Simulation summary

At the scalar-relativistic r²SCAN level, the Be + W system (two neutral atoms in free space) (lowest potential curve found, separated-atom asymptote set to zero) (remark: not checked against measurements; lacks spin-orbit coupling, which matters here) shows a pair potential V(r) at r = 0.7 Å of 158.4 eV, a pair potential V(r) at r = 0.8 Å of 95.81 eV, a pair potential V(r) at r = 0.9 Å of 58.49 eV, a pair potential V(r) at r = 1 Å of 36.22 eV, a pair potential V(r) at r = 1.1 Å of 23.03 eV and a pair potential V(r) at r = 1.2 Å of 15.23 eV.
According to scalar-relativistic ωB97M-V, the B + Zn system (two neutral atoms in free space) (lowest potential curve found, separated-atom asymptote set to zero) (remark: not checked against measurements) has a pair potential V(r) at r = 1.4 Å of 4.797 eV, a pair potential V(r) at r = 1.5 Å of 3.082 eV, a pair potential V(r) at r = 1.6 Å of 1.779 eV, a pair potential V(r) at r = 1.8 Å of 0.383 eV and a pair potential V(r) at r = 2 Å of -0.138 eV.
At the scalar-relativistic Hartree-Fock level, an isolated pair of neutral He and Cr atoms (lowest electronic state found, relative to the separate atoms) (remark: not checked against measurements) shows a pair potential V(r) at r = 2 Å of 0.517 eV, a pair potential V(r) at r = 2.2 Å of 0.353 eV, a pair potential V(r) at r = 2.4 Å of 0.246 eV, a pair potential V(r) at r = 2.6 Å of 0.171 eV and a pair potential V(r) at r = 2.8 Å of 0.118 eV.
At the scalar-relativistic LDA level, the Pd + Os system (two neutral atoms in free space) (lowest potential curve found, separated-atom asymptote set to zero) (remark: not checked against measurements; lacks spin-orbit coupling, which matters here) shows a pair potential V(r) at r = 1.1 Å of 147.4 eV, a pair potential V(r) at r = 1.2 Å of 89.33 eV, a pair potential V(r) at r = 1.3 Å of 53.61 eV, a pair potential V(r) at r = 1.4 Å of 31.72 eV, a pair potential V(r) at r = 1.5 Å of 18.19 eV and a pair potential V(r) at r = 1.6 Å of 9.697 eV.
According to scalar-relativistic PBE0, the He + Ge system (two neutral atoms in free space) (lowest potential curve found, separated-atom asymptote set to zero) (remark: not checked against measurements) has a pair potential V(r) at r = 0.3 Å of 537.4 eV, a pair potential V(r) at r = 0.35 Å of 369.5 eV, a pair potential V(r) at r = 0.4 Å of 265.8 eV, a pair potential V(r) at r = 0.45 Å of 197.9 eV, a pair potential V(r) at r = 0.5 Å of 150.7 eV and a pair potential V(r) at r = 0.6 Å of 90.08 eV.
According to scalar-relativistic r²SCAN, the Cu + I system (two neutral atoms in free space) (lowest potential curve found, separated-atom asymptote set to zero) (remark: not checked against measurements) has a pair potential V(r) at r = 0.3 Å of 9356.6 eV, a pair potential V(r) at r = 0.35 Å of 6286.0 eV, a pair potential V(r) at r = 0.4 Å of 4419.9 eV, a pair potential V(r) at r = 0.45 Å of 3138.6 eV, a pair potential V(r) at r = 0.5 Å of 2235.4 eV and a pair potential V(r) at r = 0.6 Å of 1216.9 eV.
At the scalar-relativistic ωB97M-V level, the Mg + Zr system (two neutral atoms in free space) (lowest potential curve found, separated-atom asymptote set to zero) (remark: not checked against measurements) shows a pair potential V(r) at r = 0.2 Å of 9052.5 eV, a pair potential V(r) at r = 0.25 Å of 5611.1 eV, a pair potential V(r) at r = 0.3 Å of 3654.8 eV, a pair potential V(r) at r = 0.35 Å of 2501.6 eV, a pair potential V(r) at r = 0.4 Å of 1790.0 eV and a pair potential V(r) at r = 0.45 Å of 1322.9 eV.
According to scalar-relativistic MP2, the Mo + I system (two neutral atoms in free space) (lowest potential curve found, separated-atom asymptote set to zero) (remark: not checked against measurements) has a pair potential V(r) at r = 2.4 Å of -2.658 eV.
According to scalar-relativistic ωB97M-V, the B + Cl system (two neutral atoms in free space) (lowest potential curve found, separated-atom asymptote set to zero) (remark: not checked against measurements) has a pair potential V(r) at r = 0.3 Å of 923.3 eV, a pair potential V(r) at r = 0.35 Å of 642.3 eV, a pair potential V(r) at r = 0.4 Å of 458.7 eV, a pair potential V(r) at r = 0.45 Å of 336.6 eV, a pair potential V(r) at r = 0.5 Å of 253.9 eV and a pair potential V(r) at r = 0.6 Å of 156.1 eV.
At the scalar-relativistic MP2 level, the Cu + Nb system (two neutral atoms in free space) (lowest potential curve found, separated-atom asymptote set to zero) (remark: not checked against measurements) shows a pair potential V(r) at r = 2 Å of -0.399 eV and a pair potential V(r) at r = 2.2 Å of -1.305 eV.
According to scalar-relativistic LDA, an isolated pair of neutral Co and Sr atoms (lowest electronic state found, relative to the separate atoms) (remark: not checked against measurements) has a pair potential V(r) at r = 2 Å of -1.987 eV and a pair potential V(r) at r = 2.2 Å of -2.241 eV.
At the scalar-relativistic r²SCAN level, the Si + Au system (two neutral atoms in free space) (lowest potential curve found, separated-atom asymptote set to zero) (remark: not checked against measurements) shows a pair potential V(r) at r = 1.2 Å of 48.45 eV, a pair potential V(r) at r = 1.3 Å of 29.52 eV, a pair potential V(r) at r = 1.4 Å of 17.41 eV, a pair potential V(r) at r = 1.5 Å of 9.571 eV, a pair potential V(r) at r = 1.6 Å of 4.469 eV and a pair potential V(r) at r = 1.8 Å of -0.914 eV.
According to scalar-relativistic Hartree-Fock, the Cl + Y system (two neutral atoms in free space) (lowest potential curve found, separated-atom asymptote set to zero) (remark: not checked against measurements) has a pair potential V(r) at r = 1.1 Å of 87.25 eV, a pair potential V(r) at r = 1.2 Å of 59.69 eV, a pair potential V(r) at r = 1.3 Å of 41.06 eV, a pair potential V(r) at r = 1.4 Å of 27.14 eV, a pair potential V(r) at r = 1.5 Å of 17.38 eV and a pair potential V(r) at r = 1.6 Å of 10.47 eV.
According to scalar-relativistic Hartree-Fock, an isolated pair of neutral Si and Cs atoms (lowest electronic state found, relative to the separate atoms) (remark: not checked against measurements) has a pair potential V(r) at r = 1.2 Å of 79.16 eV, a pair potential V(r) at r = 1.3 Å of 56.33 eV, a pair potential V(r) at r = 1.4 Å of 39.84 eV, a pair potential V(r) at r = 1.5 Å of 28.11 eV, a pair potential V(r) at r = 1.6 Å of 19.87 eV and a pair potential V(r) at r = 1.8 Å of 10.16 eV.
According to scalar-relativistic ωB97M-V, the As + Pt system (two neutral atoms in free space) (lowest potential curve found, separated-atom asymptote set to zero) (remark: not checked against measurements; lacks spin-orbit coupling, which matters here) has a pair potential V(r) at r = 1.8 Å of -0.152 eV and a pair potential V(r) at r = 2 Å of -2.666 eV.
At the scalar-relativistic Hartree-Fock level, the Cr + Ni system (two neutral atoms in free space) (lowest potential curve found, separated-atom asymptote set to zero) (remark: not checked against measurements) shows a pair potential V(r) at r = 0.6 Å of 573.3 eV, a pair potential V(r) at r = 0.7 Å of 315.6 eV, a pair potential V(r) at r = 0.8 Å of 185.7 eV, a pair potential V(r) at r = 0.9 Å of 114.0 eV, a pair potential V(r) at r = 1 Å of 71.68 eV and a pair potential V(r) at r = 1.1 Å of 46.37 eV.